Computed values

Ba₄MgZn₃Ge₄ [Imm2] | DFT-r2SCAN | mean Mg–neighbor distance (3 nearest neighbors): 2.645 Å